Simulation summary

RhGa on Ge(111) by r2SCAN with HSE06 band edges (remark: this method failed its lab check) → E$_{c}$ − E$_{F}$ at the interface 0.71 eV, E$_{F}$ − E$_{v}$ at the interface -0.06 eV